First-principles data

Formula; Case; Functional; Remark; H − H(separated reactants) at 298 K [kJ/mol]
intermediate in the gas-phase ligand-exchange reaction NbF5 + AlCl3 → NbClF4 + AlCl2F; singlet, both breaking and forming bonds present; PW6B95-D3(BJ)//ωB97X-D3(BJ); not checked against measurements; -118.1
reactant complex of the gas-phase reaction HfCpCl3 + HOSiH2OSiH2OH → Hf(OSiH2OSiH2OH)CpCl2 + HCl; "singlet; second reactant: a molecular model of a pair of neighbouring silanols; surface modeled: silica"; PW6B95-D3(BJ)//ωB97X-D3(BJ); not checked against measurements; -98.3
product complex of the gas-phase oxygen transfer RhCp + N2O → RhOCp + N2; total spin 1; ωB97M-V//ωB97X-D3(BJ); not checked against measurements; -225.1
reactant complex of the gas-phase ligand exchange Ru(C2H5)Cp(CO)2 + AlCl3 → Ru(C2H5)Cl(CO)2 + AlCpCl2; spin-zero state; ωB97M-V//ωB97X-D3(BJ); not checked against measurements; -58.7
reactant complex (RC) for the abstraction YCl3(g) + SiH3(g) → YCl2(g) + SiH3Cl(g); doublet spin state; PBE0-D3(BJ)//ωB97X-D3(BJ); not checked against measurements; -45.3
product complex of the gas-phase reaction Si(OCH3)3(CH2CH2CH3) + Si(OH)(NH2)3 → Si(NH2)3(OSi(OCH3)2(CH2CH2CH3)) + CH3OH; "singlet; second reactant: a molecular model of a silanol on nitride; surface modeled: silicon nitride"; r2SCAN-D4//ωB97X-D3(BJ); not checked against measurements; -63.5
product complex of the gas-phase reaction Al(CH3CH(CH3)O)(CH3)2 + Si(OCH3)(OSiH3)3 → Al(OSi(OSiH3)3)(CH3)2 + CH3CH(CH3)OCH3; "singlet; second reactant: a molecular model of a methoxy group; surface modeled: silica"; r2SCAN-D4//ωB97X-D3(BJ); not checked against measurements; -147.4
product complex (PC) for the abstraction WF6(g) + SiH3(g) → WF5(g) + SiH3F(g); doublet spin state; ωB97M-V//ωB97X-D3(BJ); "not checked against measurements; strong spin-orbit coupling is left out"; -199.4
an intermediate of the gas-phase ligand exchange Al(CH3)2Cl + AlH3 → AlH(CH3)2 + AlH2Cl; singlet, with both the old and the new bonds; ωB97M-V//ωB97X-D3(BJ); not checked against measurements; -128.9
the product complex of the gas-phase ligand exchange AlF3 + SiCl4 → AlClF2 + SiCl3F; singlet; PW6B95-D3(BJ)//ωB97X-D3(BJ); not checked against measurements; -80.2
the product complex of the gas-phase ligand exchange BCl3 + Al(CH3)3 → BCl2CH3 + Al(CH3)2Cl; singlet; ωB97M-V//ωB97X-D3(BJ); not checked against measurements; -155.5
product complex (PC) for the abstraction RuCl4(g) + SiCl3(g) → RuCl3(g) + SiCl4(g); doublet spin state; ωB97M-V//ωB97X-D3(BJ); "not checked against measurements; a ground state's spin is unsure"; -232.2
reactant-side complex (gas-phase ligand exchange, Ta(CH3)3Cl2 + AlH3 → TaH(CH3)3Cl + AlH2Cl); spin-zero state; PW6B95-D3(BJ)//ωB97X-D3(BJ); not checked against measurements; -77.4
an intermediate of the gas-phase ligand exchange Ta(CH3O)5 + BH3 → TaH(CH3O)4 + BH2OCH3; singlet, with both the old and the new bonds; PBE0-D3(BJ)//ωB97X-D3(BJ); not checked against measurements; -147.0
the reactant complex of the gas-phase protolysis SiF4 + N2H4 → SiF3NHNH2 + HF; singlet; PBE0-D3(BJ)//ωB97X-D3(BJ); not checked against measurements; -45.6
the reactant complex of the gas-phase ligand exchange CoCp2 + AlH3 → CoHCp + AlH2Cp; doublet; PW6B95-D3(BJ)//ωB97X-D3(BJ); not checked against measurements; -26.8